According to DFT (PBE), V3Sb (Pm-3n) (on the lattice of Ti3Sb) (remark: doubtful) has a density of states within about 0.2 eV of the Fermi level of 0.796 states/eV per atom. At the MACE-MPA-0+D3(BJ) (machine-learned potential) level, Janus SnSSe (P3m1) shows a bulk modulus of 32 GPa. At the DFT (PBEsol) level, Co₂NiAl (C2/m) shows a density of states within about 0.2 eV of the Fermi level of 1.299 states/eV per atom, a mean Fermi velocity of 2.103 10⁵ m/s, a spin polarisation near the Fermi level of -58.86 %, a largest spin moment on one atom of 1.220 μB, a Drude plasma energy (mean over directions) of 5.062 eV and a resistivity times mean free path, ρλ (mean over directions) of 6.822 10⁻¹⁶ Ω m². According to rev-vdW-DF2, Ge2As2STe4 (R3m) has a lattice constant a of 4.031 Å, a lattice constant c of 51.21 Å, a density of 5.792 g/cm³, a mean distance to the nearest neighbour of 2.783 Å, a shortest distance from As to its first shell of neighbours of 2.825 Å and a longest distance from As to its first shell of neighbours of 3.028 Å. According to HSE06@PBE, Si11GeN16 (P1) has a calculated smallest direct gap of 6.004 eV. At the DFT (PBE) level, CoNi₃Si₄ (R3) ((0001) in-plane biaxial strain of -1.5%) shows a strain normal to the (0001) plane of 1.452 %. At the MACE-MPA-0 (machine-learned potential) level, HfZrSiGe (Pm) (remark: without LO-TO splitting) shows a highest zone-center phonon frequency of 341 cm-1. At the SevenNet-l3i5 (machine-learned potential) level, Ag₂Nb₂O₃Se₃ (R3) (pressurized to 4 GPa) shows a volume of 17.7 Å³/atom.